Simulation summary

* Bi2Ba3TeO9 (P-3c1): DFT (r2SCAN) bismuth electric field gradient (Vzz) -16.3 ×10²¹ V/m², EFG asymmetry (Bi) 0.00, Bi quadrupolar coupling constant CQ (absolute value) 167 MHz, Bi NQR frequency ν_NQR (highest line) 27.8 MHz, tellurium electric field gradient (Vzz) -0.24 ×10²¹ V/m², EFG asymmetry (Te) 0.00
* Cs2KMg2Br7 (I4/mmm): r2SCAN+rVV10 shifted to the HSE06 gap refractive index n (λ → ∞) 1.76, optical permittivity ε_opt 3.09, refractive index at 589 nm 1.79, birefringence Δn at long wavelengths 0.003, birefringence (λ = 589 nm) 0.003, Abbe's number 35
* WTi (Pmma): DFT (r2SCAN) Fermi-level density of states g(EF) in the presence of SOC 1.10 per eV per atom, atomisation energy per atom including spin-orbit effects 6.10 eV per atom
* Cs2AcUS4 (P2/m): r2SCAN+rVV10 absolute local spin moment on U including SOC 2.44 μB, total spin mag. moment incl. SO coupling 2.89 μB per formula unit
* Zr3NiPt2Zn2Al (Amm2): DFT (r2SCAN) average Bader volume of Zr 13.7 Å^3, average Bader volume of Ni 19.1 Å^3, average Bader volume of Pt 25.9 Å^3, average Bader volume of Zn 15.2 Å^3, average Bader volume of Al 9.2 Å^3
* ScZnGe2 (I4/mmm): DFT (r2SCAN) ⟨q_Bader⟩(Sc) 1.50 e, ⟨q_Bader⟩(Zn) -0.02 e, ⟨q_Bader⟩(Ge) -0.74 e
* Mo2P (P21/m): DFT (r2SCAN) DOS at EF 0.50 per eV per atom
* YFeO3 (R-3c): r2SCAN+U shifted to the HSE06 gap real part of the refractive index at 589 nm with the electric field perpendicular to c 2.29, refractive index at 589 nm for light polarized along c 2.19
* Sc2BiCaO6 (R3): hybrid DFT (HSE06) magnitude of the largest O magnetic moment within atomic spheres 0.20 μB, magnitude of the largest Bi magnetic moment within atomic spheres 0.12 μB
* Ga2Si2O7 (C2/m): DFT (r2SCAN) (remark: elastically unstable) ρ_calc 4.47 g/cm^3
* La2CaTe4 (P2/m): r2SCAN+rVV10 ΔEf -1.81 eV per atom
* Sn2Zn2Mg2Sr (R-3m): DFT (r2SCAN) real part of the relative permittivity at 633 nm 7.5, ε″(633 nm) 27
* Ta2Pd8Al (Immm): DFT (r2SCAN) unscreened plasma frequency 3.15 eV, square root of the mean-square Fermi velocity 4.09 ×10⁵ m/s, λ × ρ0 22.4 ×10⁻¹⁶ Ω m², smallest principal plasma frequency 1.85 eV, max. plasma freq. 3.66 eV, ρ0λ along the best axis 16.6 ×10⁻¹⁶ Ω m²
* C6H4N6O8Pb3 (C2/c): r2SCAN+rVV10 ⟨q_Bader⟩(Pb) 1.45 e, ⟨q_Bader⟩(C) 1.93 e, ⟨q_Bader⟩(O) -1.27 e, ⟨q_Bader⟩(N) -1.34 e, ⟨q_Bader⟩(H) 0.57 e
* Mn3(P2O7)2 (P1): r2SCAN+U energy above the ground-state hull 51 meV/atom, ρ_calc 2.90 g/cm^3
* CoNi2Na2O6 (C2/m): r2SCAN+U shifted to the HSE06 gap refractive index at 589 nm at 3° to the c axis 2.10, n(589 nm) nearly ⊥ bc 2.61, RI at 589 nm (along b) 2.98